{"compound": "InSeCl", "space_group": "P2_1/c", "system": "zinc on the indium site", "method": "r2SCAN+rVV10", "room-temperature spectral width of the acceptor emission [eV]": 0.47}
{"compound": "Ba4ZrSe6", "space_group": "R-3c", "system": "potassium on the barium site", "method": "the study of a defect (r2SCAN, along one configuration coordinate)", "room-temperature spectral width of the acceptor emission [eV]": 0.39, "Huang–Rhys parameter S of the defect center": 27.6}
{"compound": "ZnAl2S4", "space_group": "Fd-3m", "system": "phosphorus on the sulfur site", "method": "the study of a defect (r2SCAN, along one configuration coordinate)", "room-temperature spectral width of the acceptor emission [eV]": 0.42, "Huang–Rhys parameter S of the defect center": 12.0}
{"compound": "RbZn2GaSe3S", "space_group": "C2/c", "system": "arsenic on the selenium site", "method": "DFT (r2SCAN)", "room-temperature spectral width of the acceptor emission [eV]": 0.36}
{"compound": "Hf2Co2SbAs", "space_group": "I-42d", "system": "Fe on Co's site", "method": "the study of a defect (r2SCAN, along one configuration coordinate)", "room-temperature spectral width of the acceptor emission [eV]": 0.20, "Huang–Rhys parameter S of the defect center": 5.7}
{"compound": "AgMgAlS3", "space_group": "Cc", "system": "phosphorus on the sulfur site", "method": "r2SCAN+rVV10", "room-temperature spectral width of the acceptor emission [eV]": 0.33, "Huang–Rhys parameter S of the defect center": 7.4}
{"compound": "CuMg2AlTe4", "space_group": "I-4", "system": "nickel on the copper site", "method": "the study of a defect (r2SCAN+rVV10, along one configuration coordinate)", "room-temperature spectral width of the acceptor emission [eV]": 0.22, "Huang–Rhys parameter S of the defect center": 5.4}
{"compound": "Li5Ba6Cu5CdGe4Si2S24", "space_group": "P1", "system": "P on S's site", "method": "DFT (r2SCAN)", "room-temperature spectral width of the acceptor emission [eV]": 0.29}